First-principles data

* Mg2ZrNb3N6 [C2/m]: r2SCAN meta-GGA Drude plasma frequency 3.47 eV, rms electron group velocity at EF 4.05 ×10⁵ m/s, ρ·λ 18.2 ×10⁻¹⁶ Ω m², lowest free-carrier plasma energy 2.47 eV, max. plasma freq. 4.27 eV, ρλ along the most favorable axis 12.8 ×10⁻¹⁶ Ω m²
* Ca3Zn6Sn5 [Pmmn]: r2SCAN meta-GGA Drude plasma frequency 3.88 eV, rms electron group velocity at EF 6.50 ×10⁵ m/s, ρ·λ 22.9 ×10⁻¹⁶ Ω m², lowest free-carrier plasma energy 2.88 eV, max. plasma freq. 4.60 eV, ρλ along the most favorable axis 16.6 ×10⁻¹⁶ Ω m²
* LaPd2Al2 [I4/mmm]: r2SCAN meta-GGA Drude plasma frequency 5.64 eV, rms electron group velocity at EF 5.89 ×10⁵ m/s, ρ·λ 9.54 ×10⁻¹⁶ Ω m², lowest free-carrier plasma energy 3.53 eV, max. plasma freq. 6.44 eV, ρλ along the most favorable axis 7.27 ×10⁻¹⁶ Ω m²
* La5Pt2Si2 [Cmce]: r2SCAN meta-GGA Drude plasma frequency 1.92 eV, rms electron group velocity at EF 2.06 ×10⁵ m/s, ρ·λ 29.6 ×10⁻¹⁶ Ω m², lowest free-carrier plasma energy 1.50 eV, max. plasma freq. 2.15 eV, ρλ along the most favorable axis 24.0 ×10⁻¹⁶ Ω m²
* ordered Hf0.25Ti0.75 [Pmmn]: r2SCAN meta-GGA Drude plasma frequency 3.46 eV, rms electron group velocity at EF 3.25 ×10⁵ m/s, ρ·λ 14.2 ×10⁻¹⁶ Ω m², lowest free-carrier plasma energy 3.36 eV, max. plasma freq. 3.54 eV, ρλ along the most favorable axis 12.4 ×10⁻¹⁶ Ω m²
* Li2CeSnS4 [P2/m]: r2SCAN meta-GGA Drude plasma frequency 2.11 eV, rms electron group velocity at EF 1.96 ×10⁵ m/s, ρ·λ 33.9 ×10⁻¹⁶ Ω m², lowest free-carrier plasma energy 1.67 eV, max. plasma freq. 2.53 eV, ρλ along the most favorable axis 25.5 ×10⁻¹⁶ Ω m²
* Hf3NiAl2C [Fd-3m]: r2SCAN meta-GGA Drude plasma frequency 1.54 eV, rms electron group velocity at EF 1.66 ×10⁵ m/s, ρ·λ 40.5 ×10⁻¹⁶ Ω m²
* ScRh5Ga4 [P4/mmm]: r2SCAN meta-GGA Drude plasma frequency 3.70 eV, rms electron group velocity at EF 4.57 ×10⁵ m/s, ρ·λ 19.0 ×10⁻¹⁶ Ω m², lowest free-carrier plasma energy 3.15 eV, max. plasma freq. 3.95 eV, ρλ along the most favorable axis 16.0 ×10⁻¹⁶ Ω m²
* ScNi4Al3 [R-3m]: r2SCAN meta-GGA Drude plasma frequency 5.05 eV, rms electron group velocity at EF 5.30 ×10⁵ m/s, ρ·λ 10.7 ×10⁻¹⁶ Ω m², lowest free-carrier plasma energy 4.72 eV, max. plasma freq. 5.21 eV, ρλ along the most favorable axis 10.2 ×10⁻¹⁶ Ω m²
* CoSn2 [C2/m]: r2SCAN meta-GGA Drude plasma frequency 4.61 eV, rms electron group velocity at EF 6.31 ×10⁵ m/s, ρ·λ 17.4 ×10⁻¹⁶ Ω m², lowest free-carrier plasma energy 3.65 eV, max. plasma freq. 5.32 eV, ρλ along the most favorable axis 11.7 ×10⁻¹⁶ Ω m²
* MgTiRuIr [F-43m]: r2SCAN meta-GGA Drude plasma frequency 5.46 eV, rms electron group velocity at EF 5.01 ×10⁵ m/s, ρ·λ 8.92 ×10⁻¹⁶ Ω m²
* Sc3Zn11 [Immm]: r2SCAN meta-GGA Drude plasma frequency 4.08 eV, rms electron group velocity at EF 4.68 ×10⁵ m/s, ρ·λ 15.3 ×10⁻¹⁶ Ω m², lowest free-carrier plasma energy 3.46 eV, max. plasma freq. 4.82 eV, ρλ along the most favorable axis 12.1 ×10⁻¹⁶ Ω m²
* CaY2S3 [P-3m1]: r2SCAN meta-GGA Drude plasma frequency 3.43 eV, rms electron group velocity at EF 5.55 ×10⁵ m/s, ρ·λ 25.8 ×10⁻¹⁶ Ω m², lowest free-carrier plasma energy 1.78 eV, max. plasma freq. 4.01 eV, ρλ along the most favorable axis 19.3 ×10⁻¹⁶ Ω m²
* Mn3FeAs2 [Ibam]: r2SCAN meta-GGA Drude plasma frequency 2.20 eV, rms electron group velocity at EF 3.00 ×10⁵ m/s, ρ·λ 32.8 ×10⁻¹⁶ Ω m², lowest free-carrier plasma energy 1.19 eV, max. plasma freq. 2.59 eV, ρλ along the most favorable axis 23.8 ×10⁻¹⁶ Ω m²
* Zr6P2N [C2/m]: r2SCAN meta-GGA Drude plasma frequency 2.89 eV, rms electron group velocity at EF 3.27 ×10⁵ m/s, ρ·λ 20.2 ×10⁻¹⁶ Ω m², lowest free-carrier plasma energy 2.06 eV, max. plasma freq. 3.65 eV, ρλ along the most favorable axis 12.8 ×10⁻¹⁶ Ω m²
* PrSn2 [Cmmm]: r2SCAN meta-GGA Drude plasma frequency 4.29 eV, rms electron group velocity at EF 6.98 ×10⁵ m/s, ρ·λ 19.9 ×10⁻¹⁶ Ω m², lowest free-carrier plasma energy 3.56 eV, max. plasma freq. 4.70 eV, ρλ along the most favorable axis 16.7 ×10⁻¹⁶ Ω m²
* LaCu2Au [Cmcm]: r2SCAN meta-GGA Drude plasma frequency 4.14 eV, rms electron group velocity at EF 5.12 ×10⁵ m/s, ρ·λ 15.8 ×10⁻¹⁶ Ω m², lowest free-carrier plasma energy 3.28 eV, max. plasma freq. 4.51 eV, ρλ along the most favorable axis 13.7 ×10⁻¹⁶ Ω m²
* BaIn5 [Cmmm]: r2SCAN meta-GGA Drude plasma frequency 5.07 eV, rms electron group velocity at EF 8.17 ×10⁵ m/s, ρ·λ 17.0 ×10⁻¹⁶ Ω m², lowest free-carrier plasma energy 3.99 eV, max. plasma freq. 5.55 eV, ρλ along the most favorable axis 14.6 ×10⁻¹⁶ Ω m²
* CaUSbO2 [I4mm]: r2SCAN meta-GGA Drude plasma frequency 2.49 eV, rms electron group velocity at EF 3.99 ×10⁵ m/s, ρ·λ 35.4 ×10⁻¹⁶ Ω m², lowest free-carrier plasma energy 0.22 eV, max. plasma freq. 3.05 eV, ρλ along the most favorable axis 23.7 ×10⁻¹⁶ Ω m²
* Sr2Ni2In [C2/c]: r2SCAN meta-GGA Drude plasma frequency 2.22 eV, rms electron group velocity at EF 2.80 ×10⁵ m/s, ρ·λ 31.9 ×10⁻¹⁶ Ω m², lowest free-carrier plasma energy 1.88 eV, max. plasma freq. 2.65 eV, ρλ along the most favorable axis 24.0 ×10⁻¹⁶ Ω m²
* VRuIr2 [P4/mmm]: r2SCAN meta-GGA Drude plasma frequency 6.10 eV, rms electron group velocity at EF 5.48 ×10⁵ m/s, ρ·λ 7.67 ×10⁻¹⁶ Ω m², lowest free-carrier plasma energy 5.98 eV, max. plasma freq. 6.33 eV, ρλ along the most favorable axis 7.15 ×10⁻¹⁶ Ω m²
* Y3NiIn3Sn2 [P-62m]: r2SCAN meta-GGA Drude plasma frequency 2.63 eV, rms electron group velocity at EF 3.70 ×10⁵ m/s, ρ·λ 30.2 ×10⁻¹⁶ Ω m², lowest free-carrier plasma energy 2.61 eV, max. plasma freq. 2.69 eV, ρλ along the most favorable axis 28.2 ×10⁻¹⁶ Ω m²
* ordered Hf0.25Zr0.75Zn [P4/mmm]: r2SCAN meta-GGA Drude plasma frequency 1.90 eV, rms electron group velocity at EF 3.91 ×10⁵ m/s, ρ·λ 55.7 ×10⁻¹⁶ Ω m², lowest free-carrier plasma energy 1.71 eV, max. plasma freq. 1.99 eV, ρλ along the most favorable axis 52.2 ×10⁻¹⁶ Ω m²
* Sc2Ti2C3 [C2/m]: r2SCAN meta-GGA Drude plasma frequency 2.54 eV, rms electron group velocity at EF 2.68 ×10⁵ m/s, ρ·λ 22.7 ×10⁻¹⁶ Ω m², lowest free-carrier plasma energy 1.88 eV, max. plasma freq. 2.83 eV, ρλ along the most favorable axis 16.5 ×10⁻¹⁶ Ω m²
* La3Ni2Ge4 [C2/m]: r2SCAN meta-GGA Drude plasma frequency 2.39 eV, rms electron group velocity at EF 2.84 ×10⁵ m/s, ρ·λ 27.1 ×10⁻¹⁶ Ω m², lowest free-carrier plasma energy 1.57 eV, max. plasma freq. 2.77 eV, ρλ along the most favorable axis 20.2 ×10⁻¹⁶ Ω m²
* Sc5Ni4Ag [P4/mmm]: r2SCAN meta-GGA Drude plasma frequency 5.68 eV, rms electron group velocity at EF 5.27 ×10⁵ m/s, ρ·λ 8.32 ×10⁻¹⁶ Ω m², lowest free-carrier plasma energy 5.50 eV, max. plasma freq. 5.76 eV, ρλ along the most favorable axis 8.32 ×10⁻¹⁶ Ω m²
* Ti4NiRh3 [P4/mmm]: r2SCAN meta-GGA Drude plasma frequency 4.67 eV, rms electron group velocity at EF 3.22 ×10⁵ m/s, ρ·λ 7.88 ×10⁻¹⁶ Ω m², lowest free-carrier plasma energy 4.56 eV, max. plasma freq. 4.87 eV, ρλ along the most favorable axis 7.55 ×10⁻¹⁶ Ω m²
* Pd2PtCu4 [Immm]: r2SCAN meta-GGA Drude plasma frequency 5.10 eV, rms electron group velocity at EF 6.23 ×10⁵ m/s, ρ·λ 12.6 ×10⁻¹⁶ Ω m², lowest free-carrier plasma energy 4.26 eV, max. plasma freq. 6.34 eV, ρλ along the most favorable axis 8.43 ×10⁻¹⁶ Ω m²
* Hf2Co3Cu4 [Fmmm]: r2SCAN meta-GGA Drude plasma frequency 3.42 eV, rms electron group velocity at EF 3.24 ×10⁵ m/s, ρ·λ 15.3 ×10⁻¹⁶ Ω m², lowest free-carrier plasma energy 3.14 eV, max. plasma freq. 3.72 eV, ρλ along the most favorable axis 13.6 ×10⁻¹⁶ Ω m²
* Y4NiPt3 [Pm]: r2SCAN meta-GGA Drude plasma frequency 3.63 eV, rms electron group velocity at EF 4.22 ×10⁵ m/s, ρ·λ 16.6 ×10⁻¹⁶ Ω m², lowest free-carrier plasma energy 2.88 eV, max. plasma freq. 4.11 eV, ρλ along the most favorable axis 13.4 ×10⁻¹⁶ Ω m²
* Ba4EuPt3O12 [C2/m]: r2SCAN meta-GGA Drude plasma frequency 0.59 eV, rms electron group velocity at EF 0.88 ×10⁵ m/s, ρ·λ 132 ×10⁻¹⁶ Ω m², lowest free-carrier plasma energy 0.51 eV, max. plasma freq. 0.66 eV, ρλ along the most favorable axis 117 ×10⁻¹⁶ Ω m²
* CeGdAs [I4/mmm]: r2SCAN meta-GGA Drude plasma frequency 2.92 eV, rms electron group velocity at EF 2.87 ×10⁵ m/s, ρ·λ 22.6 ×10⁻¹⁶ Ω m², lowest free-carrier plasma energy 1.25 eV, max. plasma freq. 3.46 eV, ρλ along the most favorable axis 16.4 ×10⁻¹⁶ Ω m²